With GFN1-xTB (tight binding), we obtain for the neutral titanium vacancy (next to 4 O) in CO$_4$Ti$_8$ (P-4m2) (simulation box of 26 atoms) a density of states within about 0.4 eV of the Fermi level of 2.289 states/eV per atom.